Computed values

[r²SCAN] SiC in F-43m, In on Si's site at the C core of the 90° Shockley partial, Burgers vector 1/6⟨112⟩, line along ⟨110⟩, glide plane (111), core structure: glide set, with the double-period reconstruction, one defect per 12.3 Å of line (remark: this method missed its lab check in Si): binding energy to the dislocation (positive if they attract, charge -1) = 1.19 eV, binding energy to the dislocation (positive if they attract, charge 0) = 1.34 eV